DFT results

## interface model 2 of SiO$_2$ on Si(001), Si dangling bond (backed by three Si, a model of the Pb1 centre) with added H near the interface, Si side of interface 2, d = 1.1 Å
DFT (r2SCAN) results
remark: one site in one model; this method missed its lab check
Si–H interatomic distance, q = 0: 1.473 Å
harmonic Si-H stretching-mode wavenumber (q = 0): 2279 cm^-1
Si-H stretching-mode wavenumber including anharmonicity, charge state 0: 2215 cm^-1
harmonic ν̃(Si–D) for defect charge 0: 1640 cm^-1
anharmonic Si-D stretching frequency, charge state 0: 1606 cm^-1